Simulation summary

LiSr$_2$Pt (Fm-3m, #225) | PBE | density 5.70 g/cm³ | energy above competing phases 126 meV/atom | cohesive energy 2.98 eV/atom | states at Fermi level 0.76 per eV per atom
CuIr7Lu3B2 (C2), spin-restricted | r2SCAN | density 16.74 g/cm³ | cohesive energy 6.67 eV/atom | states at Fermi level 0.444 per eV per atom
Ag$_2$BaGeSe$_4$ (I222, #23) | r2SCAN | density 5.67 g/cm³ | energy above competing phases -26 meV/atom | cohesive energy 3.57 eV/atom [measured: density = 5.821 g/cm³ (orthorhombic, X-ray density)]
La$_2$NiMnO$_6$ (Fm-3m, #225) | r2SCAN+U | density 7.05 g/cm³ | energy above competing phases 33 meV/atom